Simulation summary

## Hf$_2$RePt [Cmmm]
PBEsol results
DOS within ~0.4 eV of E$_F$: 0.504 states/eV per atom
Hill-averaged shear modulus G$_H$: 83.71 GPa
Young's modulus E in the Hill approximation: 221.8 GPa
Hill-averaged Poisson ratio: 0.325
polycrystalline P-wave velocity: 4.273 km/s
polycrystalline transverse sound velocity: 2.177 km/s

## Y4CS3 [I4/mmm], Se substituting for S (site 1 of 2), 1 in 12
HSE06 results
DOS within ~0.4 eV of E$_F$: 0.259 states/eV per atom

## RbSb [P2$_1$2$_1$2$_1$], (100)-oriented surface, 10.8-Å-thick slab
r²SCAN+rVV10 results
γ$_{surf}$: 0.42 J/m²

## Bi$_3$Se$_3$O [P6$_3$/m], substitutional H on the O site ($\mathrm{H_{O}}$), 1 out of 4
r²SCAN results
a-axis lattice constant: 8.672 Å
c-axis lattice parameter: 6.096 Å
average nearest-neighbor distance at the 3-coordinate dopant site: 2.237 Å
change in average atomic volume: -0.695 %

## AlSiCN [P3m1], Sn substituting for Si, 1 in 18
M06-SX results
calculated max. energy gap near E$_F$: 4.386 eV
calculated energy gap between occupied and unoccupied states: 4.386 eV

## Pd$_6$SnTe$_2$ [I4mm], (100)-oriented surface, 4.0-Å-thick slab
HSE06 results
DOS within ~0.2 eV of E$_F$: 0.354 states/eV per atom

## Na4AgI5 [R-3m]
PET-OMat-S (machine-learned potential) results
B$_0$: 17 GPa

## α-Na$_2$UO$_4$, substitutional Ca on the Na site ($\mathrm{Ca_{Na}}$), 1 out of 8
DD-RSH-CAM results
net μ$_{spin}$ per cell: 1 μ_B